otherwise hydrogen-saturated 2×1 silicon (001) surface, band of the antisymmetric Si-H stretch of SiH3 bonded to Ge (2 modes per cell) at the reacting site after the step SiH3Cl(g) → SiH3* + Cl* (at neighbouring atoms of two dimers in one row (bare Ge and bare Ge)), slab model with a cell area of 2.4 nm² by GGA-PBEsol (remark: not checked against measurements; the product may have lower forms; rough, from few k-points) => infrared intensity (per cell, summed over both in-plane directions) 150 km/mol